Simulation summary

formula  symmetry  system  method  remark  result
S-doped InSb (F-43m, 2.3×10²⁰ cm⁻³, 1.56% of Sb sites substituted)  -  ordered doping with neutral centers, lattice parameters constrained to undoped r2SCAN+rVV10 values, excluding spin-orbit coupling  TASK on r²SCAN geometries  not checked against measurements  band velocity at the Fermi surface normalized to the undoped band's (corrected for the dopant array's band folding) 0.96; spectral weight of the unfolded band at the Fermi surface 95 %; relative S weight in the band's Fermi-surface states 1.6 %; contribution of the replaced host atom to the band at the Fermi surface before doping 0.8 %
bimolecular oxidative-addition reaction between MoBr4(g) and CH4(g) producing MoH(CH3)Br4(g)  -  -  transition-state theory with Eckart tunneling on PW6B95-D3(BJ)//ωB97X-D3(BJ)  the same calculation in ωB97M-V missed its lab check on rates; needs a change of spin, so may be far slower; may be far slower at low pressure  log₁₀ k∞ at 100 °C (singlet PES, k∞ in cm³ molec⁻¹ s⁻¹) -43.1; log₁₀ k∞ at 200 °C (singlet PES, k∞ in cm³ molec⁻¹ s⁻¹) -36.7; log₁₀ k∞ at 300 °C (singlet PES, k∞ in cm³ molec⁻¹ s⁻¹) -32.4; log₁₀ k∞ at 400 °C (singlet PES, k∞ in cm³ molec⁻¹ s⁻¹) -29.4
bare Ag(111)  -  ordered monolayer of the carboxylic acid C7H6O2 (R-COOH → RCOO* + ½ H2, R = phenyl)  r²SCAN+rVV10 on rev-vdW-DF2 geometries  not checked against measurements; a small difference, which magnifies errors  energy change per molecule added on taking the packing density from 3.47 to 3.97 per nm² (negative if energy is released) -1.4 eV; energy change per molecule added on taking the packing density from 3.97 to 4.63 per nm² (negative if energy is released) -1.6 eV
Cl_O defect in a-In-Ga-Zn-O with a cation ratio of In:Ga:Zn = 2:1:2  -  O site, original bond lengths 1.98 Å (Zn), 2.08 Å (In), 2.09 Å (In)  HSE06 (relaxed in HSE06)  a learned potential made the glass; not checked against measurements; one site in one model  Fermi level, counted upwards from the conduction band minimum, at which the ion takes two electrons and parts into a neutral O vacancy and a distant ion (charge +1) 0.28 eV
H/Ge(100)-(2×1) at 1 ML coverage (one H on each dimerized Ge)  -  band of the rock of CH3 bonded to N (mixed with the rock of CH3 bonded to C; rock of CH2 bonded to C and N; the higher in wavenumber of 2 such; one mode per cell) at the reacting site after the step Ge-H* + Hf(NEtMe)4 → Ge-NEtMe* + HfH(NEtMe)3, 1.3 nm² surface cell  DFT (PBEsol)  not checked against measurements; the product may have lower forms  surface-normal component of the infrared intensity per cell 0.6 km/mol
MoO2Cl2 adsorbed at the bare (100) facet of TaC  -  undissociated, 0.78 molecules/nm²  rev-vdW-DF2  -  shortest interfacial O-Ta bond, adsorbate O to substrate Ta 2.02 Å
vitreous GeSe2  -  reaction Ge-Se + HBr → Ge-Br + H-Se of one molecule with one Ge-Se bond, one site chosen for a low-lying TS, d(Ge–Se) = 2.39 Å, ∠Ge–Se–Ge = 103°, 4 Se on the attacked Ge, 2 Ge on the leaving Se  r²SCAN+rVV10  barely checked against measurements; a learned potential made the glass; probably about 0.2 eV too low, to judge by coupled cluster on molecules; the highest of 3 saddles; a higher saddle may lie on the way  ΔE‡ relative to the molecule's lowest minimum beside the bond 0.52 eV
SnS2  P-3m1  1T polytype, in shear on (0001) along [2-1-10], other stresses relaxed  r²SCAN+rVV10  the indices depend on the axes' setting, which may be turned 180° about c from the usual one  strain perpendicular to the slip plane at a shear strain of 1.4% 0.0 %; strain perpendicular to the slip plane at a shear strain of 3.5% 0.3 %; strain perpendicular to the slip plane at a shear strain of 5.2% 0.6 %; strain perpendicular to the slip plane at a shear strain of 6.1% 0.8 %; strain perpendicular to the slip plane at a shear strain of 7% 1.0 %; strain perpendicular to the slip plane at a shear strain of 7.8% 1.2 %
h-boron nitride  -  pair made of C on the N site and interstitial H, at the measured lattice, charge 0, atom: C with 1 H at 1.11 Å and 3 B at 1.52 Å, part of the defect  r2SCAN meta-GGA  -  QTAIM atomic charge of C in the ground state -2.02 e
aqueous dissociation ([Sc(C4H5O6)(H2O)6]^2+ = [Sc(C4H4O6)(H2O)4]^+ + 2 H2O + H^+)  -  ligand, in any protonation state: L-tartrate  ωB97M-V/SMD//B3LYP-D4 with 12 explicit outer waters  this method missed its lab check; the method's mean absolute error on like measurements is 1.6 log units  acidity constant pK_a at 25 °C -0.1; standard reaction Gibbs energy at 25 °C -0.6 kJ/mol
adsorbate-free Cu (111) facet  -  N atom (bonded to 2 H and N, and to Cu of the surface) of intact adsorbed tBuNHNH2, adsorbate coverage of 1.14 per nm²  r²SCAN ΔSCF on r²SCAN+rVV10 geometries  its lab check passed, but had no case like this  binding energy of the N 1s photoemission line (zero at the Fermi level, calibrated using one measured line) 400.82 eV
TaSi2  P6222  H trapped at a vacancy of Ta, H next to 2 Si and 1 Ta, including the vacancy's formation, H taken from H2 gas, removed Ta referred to the pure element  r2SCAN meta-GGA  not checked against measurements  E_sol (no ZPE) 3.81 eV; dissolution energy including zero-point vibrational energy 3.85 eV
LiNbO3-type lithium tantalate  -  vanadium on the Ta site, dopant-favourable growth limit, (Δμ_V, Δμ_Ta) = (-6.2, -8.15) eV with respect to the elements  r²SCAN with HSE06 band edges  not checked against measurements  defect formation energy at the valence band maximum (q = +4) -3.52 eV; defect formation energy at the valence band maximum (q = +3) -2.70 eV; defect formation energy at the valence band maximum (q = +2) -1.61 eV; defect formation energy at the valence band maximum (q = 0) 0.67 eV; defect formation energy at the valence band maximum (q = -1) 3.99 eV; defect formation energy at the valence band maximum (q = -2) 7.71 eV
reaction Rh(EtCp)(cod)* + O* → Rh(cyclo[C(CHCH3)CHCHCHCH])(cod)* + OH* on Rh(111) precovered with 7.6 O per nm²  -  1.57 nm² cell, cod: 1,5-cyclooctadiene  harmonic transition-state theory on r²SCAN+rVV10//rev-vdW-DF2  the same calculation in rev-vdW-DF2 missed its lab check on clean surfaces' barriers; includes a transfer of charge that depends on the cell, and is probably overstated; the layer has a lower arrangement that the search missed; the search may have missed a lower arrangement of the layer; a lower minimum lies just before the saddle; the slab's lower magnetic state isn't used; may be too fast, as any rise to the separated fragments isn't counted  lg(kf/s⁻¹) at 200 °C, site-normalised, unit coverages 6.4; lg(kf/s⁻¹) at 300 °C, site-normalised, unit coverages 7.5; lg(kf/s⁻¹) at 400 °C, site-normalised, unit coverages 8.3
BH2 adsorbed on the Mo(321) surface precovered with 6.3 × 10^14 Br atoms/cm²  -  supercell area of 1.11 nm²  rev-vdW-DF2  this method missed its lab check on clean surfaces  formation energy relative to BH3(g) and H2(g) -2.20 eV; change in adsorption energy relative to the clean surface (positive = weaker binding) 0.54 eV
cyclo-C(CH2CH3)CH2CH2CH2CH adsorption structure on CoSi2(110) with Co/Si surface termination  -  -  detailed balance with unit sticking on optB88-vdW//rev-vdW-DF2  the same calculation in rev-vdW-DF2 missed its lab check on binding energies  log10(k_des/s⁻¹) at 200 °C 5.2; log10(k_des/s⁻¹) at 300 °C 7.5; log10(k_des/s⁻¹) at 400 °C 9.1
formation of SiH2Br* and H* from adsorbed SiH3Br on (010)-oriented ScSi with Sc/Si surface termination (Miller indices for c < a < b)  -  -  harmonic transition-state theory on r²SCAN+rVV10//rev-vdW-DF2  the same calculation in rev-vdW-DF2 missed its lab check on barriers; it probably has a faster way to split; no saddle was found on the path  log10 of the reactive sticking probability at 300 °C 0.0
AlF on Al-terminated Ni2Al3(10-11)  -  -  detailed balance with unit sticking on RPBE//rev-vdW-DF2  the same calculation in rev-vdW-DF2 missed its lab check on binding energies  log10(k_des/s⁻¹) at 200 °C -4.6; log10(k_des/s⁻¹) at 300 °C -1.1; log10(k_des/s⁻¹) at 400 °C 1.4
single H-for-Si substitution in the surface plane of TiSi(210) with mixed Si/Ti termination  -  axes b < c < a, H sits at the side of the vacancy, whose formation is included  r²SCAN+rVV10 on rescaled rev-vdW-DF2 geometries  the same calculation in rev-vdW-DF2 missed its lab check on pure metals  ΔE_sub for H replacing Si, gas-phase ½ H2 and solid Si references 1.69 eV; E_segr from a like site at 5.0 Å depth to this site (negative if exothermic) -0.25 eV
the reaction Cu(hfac)(cod)* → Cu(cod)* + hfac* on Al-terminated θ-CuAl2(001) precovered with 3.8 C2H5 per nm²  -  1.83 nm² cell, cod: 1,5-cyclooctadiene, hfac: hexafluoroacetylacetonate  harmonic transition-state theory on r²SCAN+rVV10//rev-vdW-DF2  the same calculation in rev-vdW-DF2 missed its lab check on clean surfaces' barriers; the layer rearranges into a higher form than its reference, and a lower one may exist; may be too fast, as any rise to the separated fragments isn't counted  log10 γ (reaction probability per gas-phase collision with the surface, no blocking by the layer, 300 °C) 0.0
hydroxylated α-cristobalite SiO2(101) (single silanols, 4.9 OH/nm²)  -  band of the O-H stretch of hydrogen-bonded OH bonded to Hf and Si (one mode per cell) at the reacting site before the step O-HfBr3* + NH3 → O-HfBr2(NH2)* + HBr (earlier: HfBr4 binds at O-H and loses Br as HBr), 1.6 nm² surface cell  rev-vdW-DF2  -  bond length averaged over the stretching bonds 0.991 Å
C at the Ir(111)/β-Si3N4(0001) coincidence interface  -  one impurity atom per 1.60 nm², near-coincidence match of 25:3 surface cells, in-plane rotation 30°, misfit accommodated by straining Si3N4 3.2% and 3.2%  r2SCAN meta-GGA  this method missed its lab check; an idealized interface, with no sites tried inside the Si3N4; may include a gain of the host's own; the fracture surfaces are metastable  Rice-Wang change in cleavage work per impurity atom (negative when embrittling), impurity left on the Ir side of the cleaved interface 0.74 eV; change in work of separation per area for cleavage that leaves the solute on iridium 0.07 J m-2
zinc oxide  -  C on the O site, orientational average, spin-1/2 defects of charge +3 at 1×10²⁰ cm⁻³, off-site C in a vacancy-interstitial-type geometry, free-carrier scattering omitted  HSE06 (partly with r²SCAN force constants) + T-matrix and Boltzmann transport  the same calculation in r2SCAN missed its lab check on dopants that give free carriers; the defect's scattering is probably a little low; leaves out scattering by the defect's spin or reorientation; rough, as an atom is too loosely held to be harmonic  suppression of the phonon thermal conductivity at room temperature 74 %; Δ(1/κ) at room temperature 53 m K/kW
sapphire (alumina)  -  pair made of Hf on the Al site and N on the O site, most stable geometry for each charge state  r2SCAN meta-GGA  not checked against measurements  defect relaxation volume in charge state +1 at EF = E_VBM 12.3 Å³; trace of the relaxation volume tensor for q = +1, EF at the CBM 20.2 Å³
a bilayer of GaSe-type Ga2SeTe (Te-Ga-Ga-Se from the bottom) on SnSe2 sliding from AbC AccA to AbC BaaB stacking  -  sites lettered from the bottom, anions in capitals, strained to a common lattice  optB86b-vdW  not checked against measurements; rough, as the gap is nearly or fully closed; sensitive to the choice of valence shells  interlayer binding energy (in AbC AccA stacking) 21.05 meV/Å²; ΔEs per unit cell, starting from AbC AccA stacking 28.50 meV per unit cell; sliding barrier per area out of AbC AccA stacking 2.182 meV/Å^2; ΔEs per unit cell, starting from AbC BaaB stacking 11.92 meV per unit cell; critical interlayer shear stress to slide out of AbC AccA stacking 420 MPa
iridium oxide  P42/mnm  rutile structure, uniaxial tensile stress along [001]  r2SCAN meta-GGA  run without spin, though a magnetic state lies lower at the highest stress  stiffness of the softest long-wavelength acoustic mode at a tensile strain of 10% 24.5 GPa; stiffness of the softest long-wavelength acoustic mode at a tensile strain of 12.5% 23.5 GPa
coherent, periodic (111) multilayer of perovskite-phase SrZrO3 and BaZrO3  -  2/2 cation-layer stacking, stress-free  r²SCAN+rVV10  not checked against measurements  energy measured from the phase-separated perovskites 0.5 SrZrO3 + 0.5 BaZrO3 56.0 meV per formula unit
indium phosphide  -  pair made of N on the P site and a P-on-In antisite, charge 0, C3v symmetry, local vibrational mode: the 3rd highest of 7 found about its light atoms  r2SCAN meta-GGA  further local modes may be missing  harmonic vibrational frequency 365 cm⁻¹; harmonic wavenumber for a supercell of 64 lattice sites with single-k-point sampling 365 cm⁻¹
AlN(0001), with three F for every four top Al atoms  -  Zr atom (bonded to 4 Cl, and to 2 F of the surface) of intact adsorbed ZrCl4, coverage 1.00 per nm²  r²SCAN ΔSCF on r²SCAN+rVV10 geometries  not checked against measurements; the slab has an unscreened polarization field; a bond of the surface opens; less sure for a transition metal in a compound  ΔBE(Zr 3d5/2) vs. gas-phase ZrCl4 (reference Zr bonded to 4 Cl) -0.15 eV; initial-state term of ΔEB(Zr 3d5/2) relative to Zr attached to 4 Cl in ZrCl4 gas 0.89 eV; Zr 3d5/2 BE shift due to final-state effects, referenced to Zr with 4 bonded Cl neighbors in ZrCl4 vapor -1.04 eV
gaseous RhH2(GeH3)(CO)3  -  -  ωB97X-D3(BJ)  -  total dipole moment 2.08 D
amorphous oxide of Ga and Zn in the atomic ratio 1:1  -  Zn atom (neighbours O at 1.94, 1.98, 2.13 and 2.14 Å; nearest metal Zn at 2.65 Å; 5.09 Å from the defect) at an O vacancy holding one H (charge 0; as H on metal; the missing O was bonded to 2 Ga and 1 Zn; nearest metals Ga at 1.9 Å, Ga at 2.0 Å, Zn at 3.4 Å, Ga at 3.7 Å and Ga at 3.7 Å)  r2SCAN meta-GGA  a learned potential made the glass; this form is never the stable one in HSE06  s-orbital spin population in the atom's PAW sphere 0.024 electrons; p spin population ρp inside the atom's PAW sphere 0.026 electrons; atomic d spin population ρd within the PAW radius 0.017 electrons
AuAl2  Fm-3m  S migration by the interstitial mechanism, at rest S takes a site of Au and pushes that atom out, under 1 bar each of H2S and H2, as if the solution stayed dilute and no compound formed  r²SCAN+rVV10 + harmonic transition-state theory on rescaled r²SCAN geometries and vibrations  not checked against measurements; the lowest interstitial has a host atom off its site, which may take a high barrier to reach; in the undisturbed crystal it would dissolve less, bind to vacancies more strongly and perhaps move faster  log10 permeability in atoms/(m·s) at 100 °C -13.0; log10 permeability in atoms/(m·s) at 400 °C 2.2; log10 permeability in atoms/(m·s) at 800 °C 9.4